one-monolayer-thick SnS nanosheet adopting the SnS structure type, at -2% strain along the armchair axis with the other axis held, uniform polarization reversal at fixed lattice, s is the path length over all atoms
functional: r²SCAN+rVV10
remark: not checked against measurements
polar displacement of the metals along the armchair axis at s = 0.13 Å: 0.30 Å
polar displacement of the metals along the armchair axis at s = 0.25 Å: 0.21 Å
polar displacement of the metals along the armchair axis at s = 0.41 Å: 0.09 Å
polar displacement of the metals along the armchair axis at s = 0.54 Å: 0.02 Å
polar displacement of the metals along the armchair axis at s = 0.63 Å: 0.00 Å